At the PET-OMAD-S (machine-learned potential) level, AgAlSiTe$_{4}$ [I$\bar{4}$] (+0.8% [001] uniaxial strain) shows a mean atomic volume of 29.6 A^3/atom.